Computed values

ordered TiIn0.5Ga0.5(110) surface (P4/mmm), thickness t = 6.1 Å by r2SCAN-L (remark: doubtful: it includes the strain energy of another functional's geometry) → surface energy 1.4 J/m2
BaAu2InBi(100) surface (I-4m2), thickness t = 9.4 Å by HSE06 (remark: doubtful: it includes the strain energy of another functional's geometry) → surface energy 0.6 J/m2
PtIn2(101) surface (I4/mcm), thickness t = 4.2 Å by AM05 (remark: doubtful: it includes the strain energy of another functional's geometry) → surface energy 1.0 J/m2
ZrTiGeSi3(100) surface (C2), thickness t = 4.3 Å by WC (remark: doubtful: it includes the strain energy of another functional's geometry) → surface energy 1.6 J/m2